DFT results

* reaction N2H4* → 2 NH2* on Ir(111) precovered with 1.9 hfac per nm², 1.61 nm² cell, hfac: hexafluoroacetylacetonate: rev-vdW-DF2 (remark: the barrier may be too low, as DFT didn't follow the whole path) N···N distance in the TS, breaking bond 2.14 Å, TS imaginary mode frequency with a frozen slab (absolute value) 160 cm⁻¹, net charge on the adsorbate at the saddle point (Bader partitioning) 0.02 e, zero-point energy correction to the forward activation energy -0.15 eV